First-principles data

When the band of the N-H stretch of weakly hydrogen-bonded NH bonded to three Al (one mode per cell) at the reacting site after the step N-H* + HfCl4 → N-HfCl3* + HCl on (NH₂ + H)/AlN(10-10) at full coverage (one NH₂ atop each surface Al, one H atop each surface N) (0.9 nm² cell) is calculated with r2SCAN+rVV10 (remark: noisy force constants; the product may have lower forms), the bond-projected interatomic force constant in Cartesian coordinates is 37.0 eV/Å².